First-principles data

When intermetallic Sc<sub>5</sub>Co<sub>2</sub>IrIn<sub>2</sub> (space group P4/mbm, #127) is calculated with DFT-r2SCAN, the formation enthalpy is -0.47 eV per atom.
When the tantalum gold carbide Ta<sub>2</sub>AuC (space group R-3m, #166) is calculated with DFT-r2SCAN, the formation enthalpy is -0.48 eV per atom.